With HISS, we obtain for a substitutional Sb at the Si dangling-bond position (2 Si + 1 O back bonds) near Al2O3/Si(001) (0.6 Å deep in Si, interface 2, bottom Si(001)/Al2O3 interface) (remark: one site in one model; not checked against measurements) a passivation reaction energy (negative if exothermic) exchanging atoms with rhombohedral Sb and Si (Fermi level at mid-gap of Si) of -0.61 eV.